DFT results

## clean ruthenium (0001) versus OH-terminated amorphous SiO<sub>2</sub> (4.1 OH/nm²), initial uptake of tris(dimethylamino)silane after the inhibitor (dimethylamino)trimethylsilane (100 Pa; a layer with a one-molecule gap in each cell wherever it stays), precursor at 10 Pa
transition-state theory on optB88-vdW//r²SCAN+rVV10 (no better than guessing on published processes) results
remark: r2SCAN+rVV10 missed its lab check on sticking probabilities; first steps on ideal surfaces, not a film's selectivity; one patch of a glass that a learned potential made; the slab has a lower form; this approach missed its lab check on selectivity; uptake on Ru(0001) may be too high; uptake on SiO2 is rough
log10 of the uptake rate on Ru(0001) over that on SiO2 (150 °C): 7.9
log10 of the uptake rate on Ru(0001) over that on SiO2 (250 °C): 7.8